DFT results

PET-MAD-S 1.6+D3(BJ) (machine-learned potential) predicts that RbKO2 [C2/c] (+2.25% uniaxial strain along [001]) has an E_strain of 0.725 meV per atom and an axial stress under uniaxial loading (tensile positive) of 0.499 GPa.
DFT (PBEsol) predicts that tetragonal NaMg₄PAs₂ [P4/mmm] (remark: doubtful) has a direction-averaged optical dielectric constant of 8.856 and a long-wavelength refractive index n_∞ averaged over polarisation directions of 2.976.